DFT results

| compound | symmetry | functional | length of lattice vector a [Å] | cell parameter along the b axis [Å] | lattice parameter c [Å] |
|---|---|---|---|---|---|
| C3 Ge1 Si4 | Pm | GGA-PBEsol | 5.406 | 3.177 | 5.799 |